WC gives a neutral nitrogen-site vacancy (V_N) (site 3 of 3) in trigonal Ga₃AlN₃As (space group P3m1) (32-atom cell) an electronic density of states near the Fermi level (within about 0.4 eV) of 0.192 states/eV per atom.
LAK gives aluminum replacing silicon (Al_Si) (site 3 of 4) in monoclinic TiPdNi₂Si₄ (space group Pm) (6.25% Al) an electronic density of states near the Fermi level (within about 0.4 eV) of 0.507 states/eV per atom.
GGA-PBEsol predicts that hcp Pd (space group P63/mmc) (remark: doubtful) has an electronic density of states near the Fermi level (within about 0.4 eV) of 1.699 states/eV per atom.
LDA predicts that orthorhombic PdPtGe₂ (space group Pmc2₁) has an electronic density of states near the Fermi level (within about 0.4 eV) of 0.278 states/eV per atom.
r²SCAN predicts that trigonal PdNiSi (space group P31m) has an electronic density of states near the Fermi level (within about 0.4 eV) of 0.243 states/eV per atom.
GGA-PBE gives Ti substituting for Sc in ScRu2 (space group P63/mmc) (8.33% Ti) an electronic density of states near the Fermi level (within about 0.4 eV) of 1.028 states/eV per atom.
As measured, Fe0.5Ni0.5 (alloy, Fm-3m) has an ordered moment of 2.6 μB (for Fe, neutron diffraction and magnetometry). LDA predicts that L10 NiFe (space group P4/mmm) has an electronic density of states near the Fermi level (within about 0.4 eV) of 0.729 states/eV per atom, a DOS spin polarization near E_F of -35.30 % and a maximum local spin moment of 2.648 μB.
PW91 predicts that Al substituting for Si in Si4GeC3 (space group P-43m) (25% Al) (remark: doubtful: the average over energy may be far from the value at the Fermi level itself, and can even change the other way) has an electronic density of states near the Fermi level (within about 0.4 eV) of 0.229 states/eV per atom.